Relaxed structures from a DFT study of Cd on Ga's site at the threading screw (c-type) dislocation in GaN (P63mc)

They can include metastable forms and reference structures, such as a clean host or a free molecule. Learned potentials proposed many of the starting structures, and made any amorphous part.

The defect in the dipole's cell (CdGa335N336, charge -1), relaxed in r2SCAN:
672
Lattice="17.5781 -19.2567 2.5678 20.6375 19.2567 -2.5087 0 0 10.3674" pbc="T T T"
N 15.382 13.299 -1.397
N 16.967 10.534 -1.342
N 23.314 10.564 -1.302
N 24.899 13.33 -1.29
N 20.142 10.55 -1.244
N 18.555 13.307 -1.194
N 21.727 13.323 -1.162
N 20.125 16.082 -0.953
N 23.299 16.093 -0.991
Ga 13.749 8.702 -0.919
Ga 26.517 8.734 -0.882
Ga 15.347 11.456 -0.804
Ga 15.342 5.952 -0.658
Ga 24.916 5.989 -0.675
Ga 16.94 8.705 -0.685
Ga 23.327 8.728 -0.665
Ga 24.925 11.478 -0.729
Ga 20.135 8.717 -0.598
Ga 18.538 11.458 -0.622
Ga 21.732 11.47 -0.597
Ga 16.94 14.207 -0.583
Ga 18.538 5.965 -0.509
Ga 21.729 5.978 -0.511
Ga 20.13 14.213 -0.464
Ga 23.323 14.222 -0.509
Ga 16.949 3.215 -0.326
Ga 20.139 3.226 -0.277
Ga 23.32 3.244 -0.345
N 4.253 3.242 -0.25
Ga 18.52 16.958 -0.249
Ga 21.707 16.965 -0.227
Ga 12.197 0.463 0.022
Ga 15.382 0.468 -0.006
Ga 18.563 0.471 0.005
Ga 21.731 0.484 0.012
Ga 24.87 0.516 -0.016
N 32.819 3.222 0.048
N 7.497 3.231 0.06
N 9.265 0.389 0.235
Ga 2.635 2.289 0.232
Ga 23.382 -2.263 0.377
Ga 5.829 2.287 0.354
Ga 34.46 2.262 0.387
N 28.253 -3.17 0.473
Ga 13.825 -2.283 0.484
N 9.052 5.951 0.502
N 31.232 5.966 0.491
Ga 26.566 -2.24 0.602
Ga 31.242 2.203 0.643
N 29.578 3.214 0.659
N 10.619 8.703 0.693
N 29.657 8.73 0.745
Ga 24.982 -5.014 0.778
N 8.95 -3.146 0.779
N 10.738 3.215 0.809
N 7.432 -5.924 0.923
Ga 12.244 -5.023 0.912
Ga 10.635 -2.244 0.941
Ga 9.05 2.386 0.873
Ga 7.394 5.033 0.873
Ga 32.872 5.012 0.871
N 28.062 5.967 0.942
N 12.22 5.945 0.972
N 13.791 8.696 1.037
Ga 10.651 -7.771 1.148
Ga 26.57 -7.778 1.075
N 31.383 -3.165 1.141
Ga 8.986 7.781 1.149
N 26.485 8.733 1.073
N 15.393 11.435 1.149
Ga 28.155 -4.994 1.175
N 24.901 11.496 1.226
N 5.818 -3.164 1.318
N 26.483 3.177 1.333
Ga 29.712 5.012 1.326
N 15.369 5.92 1.298
N 24.898 5.958 1.28
N 16.963 8.684 1.269
N 23.313 8.721 1.289
N 18.558 11.454 1.331
Ga 29.741 -7.783 1.44
Ga 9.065 -4.985 1.367
N 13.797 3.138 1.439
Ga 10.582 5.026 1.391
N 18.548 5.932 1.446
N 21.726 5.947 1.443
N 20.138 8.703 1.355
N 21.728 11.478 1.356
N 16.989 14.205 1.37
N 23.314 14.252 1.445
Ga 7.478 -7.771 1.503
N 34.537 -3.18 1.502
Ga 29.738 -2.187 1.531
Ga 12.162 7.789 1.535
N 20.145 14.233 1.49
N 16.967 3.166 1.631
N 23.324 3.185 1.612
Ga 28.114 7.8 1.554
Ga 13.756 10.538 1.642
Ga 31.33 -5.026 1.677
N 7.166 -0.372 1.666
N 28.22 0.356 1.726
N 20.147 3.18 1.678
Ga 26.524 10.564 1.72
N 18.56 16.993 1.705
N 21.724 17.002 1.727
Ga 5.878 -5.031 1.787
N 4.171 -0.39 1.807
Ga 28.126 2.299 1.829
Ga 26.527 5.053 1.816
Ga 15.345 7.783 1.838
Ga 15.372 13.256 1.833
Ga 7.399 -2.253 1.892
N 1.034 -0.409 1.852
N 32.91 -0.384 1.873
N 36.087 -0.412 1.908
N 15.41 0.395 1.949
N 24.959 0.415 1.945
Ga 13.749 5.029 1.868
Ga 24.93 7.809 1.851
Ga 16.951 10.526 1.889
Ga 23.335 10.559 1.928
Ga 24.932 13.317 1.938
N 12.25 0.291 1.977
N 18.582 0.419 1.961
N 21.764 0.426 1.968
Ga 18.543 7.79 1.996
Ga 21.738 7.803 2.001
Ga 20.143 10.543 1.986
Ga 18.55 13.278 2.035
Ga 32.917 -2.299 2.132
N 29.492 -0.298 2.087
Ga 12.228 2.22 2.055
Ga 16.947 5.042 2.097
Ga 23.335 5.059 2.083
Ga 21.737 13.301 2.067
Ga 4.252 -2.279 2.189
N 2.623 2.353 2.188
Ga 20.143 5.051 2.162
Ga 23.327 16.057 2.236
N 15.403 -16.027 2.308
N 18.616 -16.02 2.252
N 17.014 -2.336 2.279
N 20.204 -2.326 2.26
N 23.407 -2.324 2.336
Ga 8.807 0.345 2.31
Ga 15.378 2.289 2.318
Ga 24.938 2.314 2.277
N 5.807 2.381 2.304
N 34.446 2.353 2.346
Ga 20.134 16.042 2.276
N 13.836 -2.361 2.436
Ga 18.56 2.301 2.397
Ga 21.748 2.309 2.393
N 17.005 -13.288 2.509
N 20.215 -13.283 2.513
N 18.612 -5.071 2.486
N 21.81 -5.064 2.532
N 18.61 -10.548 2.61
N 17.012 -7.812 2.634
N 20.213 -7.807 2.618
N 15.418 -5.08 2.587
N 26.64 -2.35 2.578
Ga 2.606 0.463 2.589
Ga 5.72 0.475 2.586
N 13.797 -13.286 2.673
N 23.427 -13.288 2.692
N 15.406 -10.55 2.693
N 21.816 -10.545 2.685
N 25.007 -5.053 2.734
Ga 17.002 -0.453 2.7
Ga 20.178 -0.445 2.701
Ga 23.365 -0.432 2.724
Ga 26.567 -0.433 2.731
Ga 34.499 0.447 2.67
Ga 31.362 0.508 2.684
Ga 37.662 0.454 2.662
N 31.221 2.4 2.66
Ga 17.017 -16.974 2.801
N 13.813 -7.816 2.802
N 23.413 -7.801 2.753
Ga 13.844 -0.459 2.754
N 8.965 2.271 2.829
N 7.423 5.061 2.827
N 32.847 5.073 2.828
N 25.016 -10.551 2.915
N 12.201 -10.538 2.921
N 12.233 -5.091 2.865
N 10.681 -2.421 2.901
N 26.601 -7.802 3.031
Ga 18.615 -3.201 2.978
Ga 21.802 -3.189 3.011
Ga 4.203 3.213 2.977
Ga 15.418 -14.231 3.135
Ga 18.608 -14.222 3.063
Ga 21.794 -14.219 3.148
N 10.611 -7.772 3.105
N 28.2 -5.074 3.131
Ga 15.443 -3.211 3.069
Ga 10.717 -0.535 3.109
N 9.031 7.767 3.107
Ga 17.017 -11.473 3.243
Ga 20.203 -11.465 3.242
Ga 17.028 -5.961 3.207
Ga 20.209 -5.951 3.182
Ga 25.002 -3.166 3.181
Ga 32.856 3.182 3.235
Ga 15.432 -8.721 3.348
Ga 18.615 -8.713 3.26
Ga 21.798 -8.706 3.323
Ga 23.392 -5.941 3.308
N 9.013 -4.992 3.328
Ga 7.378 3.181 3.272
N 29.634 5.02 3.29
Ga 13.829 -11.472 3.4
Ga 23.385 -11.466 3.403
N 29.785 -7.802 3.397
Ga 13.854 -5.976 3.388
Ga 12.303 -3.242 3.367
N 10.626 4.971 3.353
Ga 24.975 -8.71 3.536
N 7.435 -7.755 3.46
N 29.927 -2.496 3.474
N 12.203 7.752 3.493
N 28.069 7.793 3.51
Ga 12.24 -8.709 3.578
Ga 26.558 -5.951 3.599
N 31.419 -5.097 3.625
N 13.79 10.525 3.598
Ga 10.651 -11.475 3.693
Ga 10.656 -5.937 3.732
N 5.849 -4.981 3.745
Ga 28.193 -3.241 3.693
Ga 8.979 5.928 3.727
Ga 31.286 5.934 3.718
N 26.49 10.563 3.675
N 27.946 2.257 3.783
N 13.794 4.986 3.826
N 26.457 5.044 3.771
N 15.375 7.762 3.793
N 24.895 7.803 3.804
N 16.967 10.53 3.842
N 15.381 13.293 3.786
Ga 9.065 -8.699 3.908
Ga 28.15 -8.711 3.865
N 7.434 -2.171 3.85
Ga 29.646 3.172 3.876
N 18.552 7.778 3.949
Ga 10.573 8.702 3.921
N 20.146 10.544 3.939
N 23.317 10.561 3.881
N 24.901 13.327 3.894
Ga 29.75 -5.967 4.025
Ga 9.082 -3.167 3.984
N 12.24 2.177 4
Ga 10.564 3.139 4.001
N 23.301 5.04 4.036
N 21.726 7.793 3.954
Ga 29.703 8.714 3.971
N 18.563 13.292 3.989
N 21.73 13.319 4.021
N 33.012 -2.312 4.07
N 4.262 -2.232 4.144
N 16.963 5.012 4.052
N 20.136 5.027 4.115
Ga 7.48 -5.933 4.15
Ga 29.731 -0.717 4.161
N 24.864 2.283 4.228
Ga 12.153 5.934 4.199
Ga 28.11 5.96 4.163
N 20.134 16.076 4.23
N 23.303 16.091 4.192
N 15.379 2.247 4.272
N 21.719 2.276 4.347
Ga 13.749 8.7 4.265
Ga 26.523 8.724 4.3
Ga 31.395 -3.304 4.387
N 18.552 2.265 4.351
Ga 15.345 11.452 4.379
Ga 5.9 -3.177 4.542
N 2.657 0.504 4.541
N 5.856 0.537 4.518
Ga 15.342 5.951 4.525
Ga 24.921 5.985 4.508
Ga 16.94 8.702 4.499
Ga 23.33 8.726 4.518
Ga 24.928 11.474 4.454
N 31.328 0.319 4.621
N 34.537 0.503 4.605
N 37.693 0.496 4.614
Ga 26.503 3.252 4.565
Ga 20.137 8.713 4.586
Ga 18.542 11.449 4.563
Ga 21.734 11.467 4.586
Ga 16.949 14.181 4.607
Ga 34.541 -3.251 4.736
N 13.774 -0.509 4.71
N 16.971 -0.491 4.655
N 20.147 -0.483 4.654
N 23.295 -0.481 4.674
N 26.369 -0.495 4.679
Ga 13.74 3.201 4.662
Ga 18.538 5.964 4.675
Ga 21.731 5.977 4.672
Ga 20.133 14.208 4.719
Ga 23.326 14.22 4.674
N 17.009 -16.913 4.759
Ga 23.32 3.243 4.838
N 18.595 -3.227 4.933
Ga 7.509 -0.403 4.904
Ga 27.979 0.506 4.9
N 4.253 3.243 4.934
Ga 16.949 3.214 4.858
Ga 20.138 3.226 4.906
Ga 18.527 16.951 4.927
N 18.607 -14.173 5.018
N 15.391 -3.233 5.025
N 21.797 -3.224 4.968
Ga 32.951 -0.541 5.02
Ga 4.264 -0.449 5.04
Ga 21.711 16.964 4.956
N 15.408 -14.18 5.091
N 21.804 -14.165 5.102
N 20.21 -5.964 5.137
N 25.005 -3.221 5.142
Ga 1.067 -0.46 5.08
Ga 36.1 -0.469 5.141
N 10.466 -0.406 5.089
N 17.008 -11.442 5.197
N 20.21 -11.437 5.196
N 18.61 -8.703 5.213
N 17.005 -5.967 5.161
Ga 12.197 0.463 5.206
Ga 15.381 0.468 5.177
Ga 18.561 0.471 5.189
Ga 21.727 0.483 5.195
Ga 24.866 0.511 5.165
N 7.497 3.232 5.243
N 32.809 3.232 5.212
N 15.406 -8.705 5.302
N 21.815 -8.704 5.277
N 13.796 -5.964 5.345
N 23.416 -5.964 5.264
N 12.167 -3.207 5.331
N 13.805 -11.444 5.354
N 23.412 -11.448 5.357
N 9.266 0.39 5.419
Ga 2.634 2.289 5.416
Ga 15.412 -16.063 5.539
Ga 18.601 -16.05 5.48
N 12.2 -8.704 5.535
N 25.015 -8.719 5.492
Ga 17.005 -2.284 5.508
Ga 20.191 -2.278 5.488
Ga 5.83 2.288 5.538
N 26.614 -5.965 5.558
N 28.221 -3.198 5.646
Ga 23.377 -2.264 5.561
Ga 34.452 2.252 5.573
Ga 17.011 -13.304 5.738
Ga 20.195 -13.295 5.742
N 10.607 -11.468 5.652
N 10.592 -5.936 5.691
Ga 18.61 -5.035 5.716
Ga 13.824 -2.284 5.668
N 9.053 5.952 5.686
N 31.224 5.961 5.68
Ga 18.608 -10.545 5.84
N 28.197 -8.729 5.823
Ga 20.205 -7.787 5.848
Ga 15.426 -5.039 5.818
Ga 21.797 -5.028 5.761
Ga 26.557 -2.239 5.787
N 29.527 3.221 5.83
Ga 13.83 -13.307 5.892
Ga 23.377 -13.3 5.918
Ga 15.424 -10.549 5.921
Ga 21.794 -10.542 5.914
N 9.021 -8.701 5.865
Ga 17.019 -7.792 5.865
N 10.62 8.707 5.878
N 29.654 8.731 5.928
Ga 13.833 -7.794 6.032
Ga 23.391 -7.784 5.982
N 29.789 -5.959 5.983
Ga 24.979 -5.016 5.961
N 8.951 -3.147 5.963
Ga 31.245 2.408 5.974
N 10.739 3.216 5.992
Ga 12.237 -10.551 6.148
Ga 24.979 -10.552 6.143
N 7.433 -5.927 6.107
Ga 12.244 -5.025 6.096
Ga 10.635 -2.244 6.125
Ga 9.051 2.387 6.057
Ga 7.394 5.034 6.057
Ga 32.88 5.035 6.065
N 28.049 5.973 6.117
N 12.22 5.947 6.155
N 13.791 8.699 6.221
Ga 10.651 -7.774 6.331
Ga 26.567 -7.783 6.26
N 31.368 -3.17 6.32
Ga 8.987 7.783 6.333
N 26.481 8.736 6.255
N 15.391 11.442 6.333
Ga 28.145 -5.004 6.362
N 24.9 11.498 6.409
N 5.82 -3.165 6.501
N 26.468 3.184 6.522
Ga 29.69 5.027 6.524
N 15.368 5.922 6.482
N 24.893 5.961 6.463
N 16.962 8.687 6.453
N 20.136 8.706 6.539
N 23.31 8.723 6.472
N 18.555 11.461 6.517
N 21.727 11.48 6.54
Ga 29.739 -7.787 6.624
Ga 9.065 -4.987 6.55
N 13.797 3.138 6.623
Ga 10.582 5.027 6.575
N 18.547 5.934 6.63
N 21.723 5.95 6.627
N 16.981 14.221 6.561
N 23.313 14.252 6.629
Ga 7.48 -7.774 6.686
N 34.559 -3.225 6.689
Ga 29.695 -2.204 6.701
Ga 12.162 7.79 6.719
Ga 28.109 7.804 6.737
N 20.143 14.235 6.673
N 7.168 -0.372 6.849
N 16.966 3.167 6.815
N 23.315 3.189 6.794
Ga 13.756 10.542 6.826
Ga 31.326 -5.029 6.858
N 33.121 -0.511 6.926
N 28.101 0.343 6.881
N 20.143 3.181 6.862
Ga 26.522 10.566 6.904
N 18.557 16.994 6.883
N 21.72 17.002 6.911
Ga 5.879 -5.033 6.971
N 1.05 -0.411 7.034
N 4.177 -0.391 6.99
Ga 28.091 2.282 7.034
Ga 26.52 5.058 7.004
Ga 15.344 7.785 7.022
Ga 24.927 7.812 7.034
Ga 15.368 13.263 7.018
Ga 7.4 -2.254 7.075
N 36.131 -0.417 7.095
N 15.409 0.396 7.133
N 18.578 0.42 7.144
N 24.93 0.419 7.127
Ga 13.749 5.03 7.052
Ga 16.949 10.529 7.073
Ga 23.333 10.56 7.111
Ga 24.93 13.318 7.122
N 29.308 -0.363 7.241
N 12.25 0.291 7.161
N 21.753 0.428 7.151
Ga 12.227 2.221 7.239
Ga 18.542 7.792 7.18
Ga 21.736 7.806 7.185
Ga 20.14 10.546 7.17
Ga 18.544 13.287 7.221
Ga 32.939 -2.337 7.312
Ga 16.946 5.043 7.281
Ga 20.141 5.053 7.346
Ga 23.331 5.062 7.267
Ga 21.735 13.302 7.251
N 18.615 -16.02 7.436
Ga 4.254 -2.28 7.372
N 20.202 -2.326 7.444
N 2.625 2.354 7.373
Ga 23.325 16.057 7.42
N 15.397 -16.026 7.498
N 17.013 -2.337 7.463
N 23.403 -2.324 7.52
Ga 8.809 0.345 7.493
Ga 15.377 2.289 7.502
Ga 24.923 2.316 7.459
N 34.436 2.339 7.536
N 5.809 2.381 7.487
Ga 20.129 16.043 7.458
N 13.835 -2.361 7.62
Ga 18.558 2.301 7.58
Ga 21.742 2.31 7.577
N 17.004 -13.288 7.693
N 20.215 -13.283 7.696
N 18.612 -5.071 7.67
N 21.81 -5.064 7.716
Cd 31.396 0.483 7.678
N 13.796 -13.284 7.85
N 18.61 -10.548 7.794
N 17.012 -7.812 7.818
N 20.213 -7.807 7.802
N 15.418 -5.08 7.771
N 26.633 -2.34 7.767
Ga 2.614 0.463 7.773
Ga 5.724 0.475 7.77
Ga 37.684 0.453 7.848
N 23.427 -13.287 7.876
N 15.406 -10.55 7.875
N 21.817 -10.545 7.869
N 23.414 -7.801 7.937
N 25.008 -5.052 7.916
Ga 13.843 -0.459 7.938
Ga 17 -0.453 7.884
Ga 20.172 -0.445 7.885
Ga 23.349 -0.432 7.907
Ga 26.528 -0.427 7.922
Ga 34.525 0.418 7.851
N 31.182 2.646 7.912
Ga 17.015 -16.975 7.985
N 13.812 -7.816 7.985
N 12.233 -5.091 8.048
N 8.966 2.272 8.013
N 7.424 5.062 8.011
N 32.871 5.115 8.015
N 12.199 -10.539 8.105
N 25.017 -10.548 8.099
N 10.68 -2.421 8.085
Ga 18.608 -14.221 8.246
N 26.604 -7.793 8.217
Ga 18.614 -3.201 8.162
Ga 21.8 -3.19 8.195
Ga 4.204 3.214 8.16
Ga 15.418 -14.23 8.318
Ga 21.795 -14.218 8.332
N 10.61 -7.772 8.289
N 28.207 -5.047 8.323
Ga 15.442 -3.211 8.253
Ga 10.718 -0.535 8.293
N 9.033 7.768 8.29
Ga 17.017 -11.473 8.427
Ga 20.203 -11.465 8.426
Ga 18.615 -8.713 8.443
Ga 17.028 -5.961 8.39
Ga 20.209 -5.951 8.366
Ga 25.001 -3.167 8.363
Ga 15.432 -8.72 8.531
Ga 21.799 -8.705 8.507
Ga 23.393 -5.94 8.491
N 9.012 -4.992 8.511
Ga 7.378 3.181 8.456
Ga 32.879 3.228 8.464
N 10.627 4.972 8.537
N 29.609 5.082 8.479
Ga 13.83 -11.468 8.583
Ga 23.386 -11.464 8.586
N 7.434 -7.754 8.644
N 29.786 -7.795 8.582
Ga 13.853 -5.976 8.572
Ga 12.302 -3.242 8.551
Ga 24.978 -8.706 8.719
N 29.954 -2.442 8.664
N 12.204 7.753 8.677
N 28.06 7.813 8.693
Ga 12.239 -8.709 8.762
Ga 26.565 -5.939 8.783
N 31.419 -5.08 8.809
N 13.792 10.529 8.782
Ga 10.647 -11.472 8.878
Ga 10.656 -5.936 8.915
N 5.848 -4.98 8.929
Ga 28.216 -3.204 8.883
Ga 8.98 5.929 8.91
Ga 31.288 5.949 8.898
N 26.487 10.571 8.859
Ga 28.152 -8.707 9.049
N 7.432 -2.171 9.034
N 27.96 2.274 8.979
N 13.794 4.987 9.01
N 26.453 5.054 8.958
N 15.376 7.764 8.977
N 24.892 7.808 8.989
Ga 9.063 -8.698 9.092
Ga 29.64 3.237 9.071
N 18.552 7.779 9.133
N 21.724 7.795 9.138
Ga 10.573 8.704 9.104
Ga 29.753 -5.957 9.208
Ga 9.081 -3.167 9.168
N 12.241 2.178 9.184
Ga 10.565 3.14 9.185
N 16.963 5.013 9.235
N 23.299 5.042 9.22
Ga 29.701 8.72 9.155
Ga 7.479 -5.932 9.334
N 32.992 -2.254 9.273
N 4.26 -2.232 9.328
Ga 29.752 -0.638 9.3
N 20.135 5.028 9.299
N 24.865 2.285 9.411
Ga 12.153 5.935 9.382
Ga 28.098 5.986 9.354
N 15.379 2.247 9.456
N 18.553 2.266 9.534
N 21.72 2.276 9.531
Ga 31.397 -3.284 9.572
Ga 5.898 -3.177 9.726
N 2.654 0.503 9.726
N 5.854 0.537 9.702
Ga 26.503 3.257 9.744
N 16.972 -0.491 9.839
N 20.15 -0.483 9.839
N 34.508 0.486 9.813
N 37.686 0.495 9.802
Ga 13.741 3.202 9.845
N 17.012 -16.913 9.943
Ga 34.523 -3.22 9.914
N 13.774 -0.508 9.894
N 23.302 -0.479 9.86
N 26.388 -0.48 9.883
N 31.276 0.455 9.982
N 18.597 -3.226 10.117
Ga 7.508 -0.404 10.088
Ga 28.001 0.509 10.104
N 18.61 -14.172 10.201
N 15.392 -3.232 10.209
N 21.801 -3.223 10.152
Ga 4.262 -0.449 10.224
N 15.411 -14.178 10.273
N 21.805 -14.164 10.286
N 17.006 -5.965 10.344
N 20.212 -5.963 10.32
N 25.012 -3.218 10.325
Ga 1.062 -0.461 10.265
Ga 32.879 -0.467 10.259
Ga 36.091 -0.474 10.319
N 10.466 -0.405 10.273
N 17.01 -11.441 10.381
N 20.212 -11.436 10.379
N 18.612 -8.702 10.397
N 23.419 -5.963 10.448
N 13.813 -11.428 10.537
N 23.413 -11.447 10.541
N 15.409 -8.699 10.485
N 21.816 -8.703 10.461
N 13.797 -5.962 10.528
N 12.168 -3.206 10.514
Ga 15.41 -16.065 10.716
Ga 18.603 -16.049 10.664
N 12.201 -8.698 10.718
N 25.018 -8.716 10.676
N 26.621 -5.956 10.742
Ga 17.006 -2.283 10.692
Ga 20.193 -2.278 10.671
N 10.609 -11.452 10.834
Ga 17.015 -13.304 10.921
Ga 20.196 -13.295 10.926
N 10.592 -5.934 10.875
Ga 18.612 -5.034 10.899
Ga 21.799 -5.027 10.944
Ga 18.61 -10.544 11.024
N 9.021 -8.695 11.048
N 28.2 -8.726 11.006
Ga 17.021 -7.789 11.048
Ga 20.206 -7.786 11.031
Ga 15.427 -5.038 11.001
Ga 13.846 -13.286 11.084
Ga 23.378 -13.299 11.102
Ga 15.43 -10.541 11.106
Ga 21.795 -10.541 11.098
Ga 13.834 -7.791 11.215
Ga 23.392 -7.783 11.166
N 29.795 -5.953 11.165
Ga 12.24 -10.544 11.331
Ga 24.98 -10.55 11.327
